Task: estimate the HSE06 ΔSCF on r²SCAN+rVV10 geometries result for a surface Si atom (bonded to H and 3 O; 1.4 Å below the adsorbate-free surface's top heavy atom) beside reacted SiH3(NMe2) (split into C2H8NSi (on O) and H (on Si)) on surface of dried amorphous SiO2, with exposed Si atoms under strain and 1.4 free OH per square nanometre (at a coverage of 0.69/nm²) (remark: its lab check passed, but had no case like this; one small patch, and a learned potential made the glass; the surface is metastable, as it has a lower form; other products may be lower).
Answer: Si 2p3/2 BE (vs. E_vac of the adsorbate-free surface, one-point calibration to experiment) 108.49 eV and XPS chemical shift of Si 2p3/2 from the substrate component -0.36 eV

Task: estimate the RPBE//rev-vdW-DF2 result for the reaction Ru(CH2CHCH2)2(cod)* + O* → Ru(CH2CHCH2)(CH2CHCH)(cod)* + OH* on Ru(0001) precovered with 7.5 O per nm² (1.59 nm² cell, cod: 1,5-cyclooctadiene) (remark: the clean surface's cell may differ in width).
Answer: TS energy shift, covered minus clean surface, gas-referenced 0.63 eV

Task: estimate the LAK on r²SCAN geometries result for an In atom (bonded to 6 O; 2.93 Å from the defect) at interstitial H (charge -1; as a hydroxyl; nearest metals Ga at 2.4 Å, Ga at 2.5 Å, In at 2.6 Å, In at 2.9 Å and Ga at 3.3 Å) in a-In–Ga–Zn–O with cation ratio In:Ga:Zn = 3:2:1 (remark: such values missed their lab check, which had only other elements; a learned potential made the glass; metals trap two of the electrons, and in HSE06 such forms are almost never as stable as charge +1).
Answer: C_Q(¹¹⁵In) 132 MHz

Task: estimate the DD-PBE0 on HSE06 geometries result for the Al–In complex (Al_Hf–In_Hf) in baddeleyite-type hafnium(IV) oxide (charge -1, spin 1/2, about C1 symmetry, nucleus: Hf with 7 O at 2.03 to 2.29 Å, 2.13 Å from the atom with the most spin) (remark: this charge is never the stable one; the isotropic part lacks core polarization).
Answer: ¹⁷⁷Hf Fermi contact hyperfine interaction -23.3 MHz and ¹⁷⁷Hf anisotropic hyperfine parameter b (A∥ = a + 2b) 0.72 MHz